Computed values

crystal & symmetry & case & method & remark & result \\
\hline
tetragonal CLaRu$_2$Zn$_2$ & No. 123 & neutral vacant Ru site (Va$_{Ru}$), 24-atom supercell & DFT-PBEsol & - & density of states within about 0.4 eV of the Fermi energy 0.500 states/eV per atom \\
Nb3Zr3GeSi2 & P-62m & - & r2SCAN+rVV10 & - & density of states within about 0.4 eV of the Fermi energy 0.582 states/eV per atom \\
SnSiGe2 & Pmm2 & neutral Sn-on-Si antisite (site 3 of 3), 32-atom cell & DFT (r2SCAN) & - & mean radial displacement of the defect's first coordination shell (positive outward) 0.166 angstrom; maximum host-atom displacement 0.187 angstrom \\
Sr2ScBiO6 & P21/c & (010) surface, 11.6 Å film & DFT (r2SCAN) & - & E$_{vac}$ − E$_{VBM}$ 6.2 eV \\
NbRh & P21/m & (010) surface, 6.8 Å film & optPBE-vdW & doubtful: it includes the strain energy of another functional's geometry & surface energy 2.4 J/m^2 \\
monoclinic Al$_6$CuNi$_2$Rh$_3$ & No. 12 & Ag-on-Rh substitution (Ag$_{Rh}$) (site 1 of 2), 1 of 9 replaced & OFR2 & doubtful: it includes the strain energy of another functional's geometry & substitutional energy 2.2 eV \\
orthorhombic Cu$_2$S$_3$Si & No. 36 & - & r2SCAN+D4 & - & mean atomic volume 17 Å³/atom \\
tetragonal Al$_2$Au$_4$Mn & No. 139 & neutral native Mn interstitial (Mn$_{i}$), 28-atom supercell & DFT-PBEsol & - & density of states within about 0.4 eV of the Fermi energy 0.450 states/eV per atom; spin polarization near the Fermi level -6.89 %; total spin magnetic moment of the cell 3.968 μB; largest atomic spin magnetic moment 3.970 μB \\
monoclinic As$_4$GeSnZn$_2$ & No. 5 & - & hybrid DFT (HSE06) & - & mean atomic volume 24 Å³/atom \\
SrIrBN & P4/nmm & - & DFT-PBEsol & - & compression modulus 149 GPa \\
rhombohedral Ag$_2$Cl$_6$Rh & No. 148 & neutral O interstitial defect (O$_{i}$), 36-atom supercell, referenced to the pure elements & HSE06+D3(BJ) & doubtful: it includes the strain energy of another functional's geometry & energy of formation 3.1 eV \\
tetragonal N$_3$Zr$_4$ & No. 139 & (100) surface, 4.5 Å slab & DFT (LDA) & doubtful: it includes the strain energy of another functional's geometry & surface energy 2.0 J/m^2 \\
C14 Co$_2$Ta & No. 194 & - & DFT (r2SCAN) & - & ΔE$_f$ -0.1 eV per atom \\
wolframite-type zinc tungsten oxide & - & As-on-Zn substitution (As$_{Zn}$), 1 of 4 replaced & DFT (r2SCAN) & - & calculated largest energy gap near the Fermi level 2.205 eV; calculated energy gap between occupied and unoccupied states 0.412 eV \\
MnOF2 & P21/c & - & DFT-PBEsol & - & calculated E$_g$ 0.0 eV \\
triclinic Ag$_2$Ba$_2$Se$_3$ & No. 2 & neutral vacant Ag site (Va$_{Ag}$) (site 2 of 2), 28-atom supercell, referenced to the pure elements & r2SCAN+rVV10 & doubtful: it includes the strain energy of another functional's geometry & energy of formation 1.0 eV \\
tetragonal MoRh$_9$Ta$_2$ & No. 123 & neutral Mo antisite on the Ta site (Mo$_{Ta}$), 48-atom supercell & v2-sregTM & - & density of states within about 0.4 eV of the Fermi energy 0.663 states/eV per atom \\
Fe2SSe & P4mm & neutral Se vacancy, 32-atom cell & PBEsol+DMFT & - & highest long-lived on-site d-electron moment in the paramagnetic (PM) phase 1.773 μB; maximum instantaneous local moment of a d shell 2.370 μB \\
cubic Ca$_6$MoO$_8$ & No. 225 & - & DFT-PBEsol & - & density of states within about 0.4 eV of the Fermi energy 0.256 states/eV per atom; spin polarization near the Fermi level 96.89 %; largest atomic spin magnetic moment 1.145 μB \\
rhombohedral CoSi$_4$Ti & No. 166 & - & SCAN+rVV10 & doubtful: it includes the strain energy of another functional's geometry & ΔE$_f$ -0.4 eV per atom \\
tetragonal HfNTa & No. 129 & - & MACE-MPA-0 (machine-learned potential) & - & mean atomic volume 14 Å³/atom \\
trigonal Cl$_6$KNiRh & No. 149 & neutral native Ni interstitial (Ni$_{i}$), 27-atom supercell, referenced to the pure elements & DFT-PBEsol & - & energy of formation 1.9 eV \\
tetragonal AuFe$_2$Hf$_5$ & No. 140 & neutral Fe antisite on the Au site (Fe$_{Au}$), 32-atom supercell & DFT (LDA) & - & density of states within about 0.4 eV of the Fermi energy 0.968 states/eV per atom \\
orthorhombic Ir$_5$Ta$_3$ & No. 65 & Ni-on-Ir substitution (Ni$_{Ir}$) (site 1 of 3), 1 of 20 replaced & PET-OMat-S (machine-learned potential) & - & substitutional energy 0.6 eV \\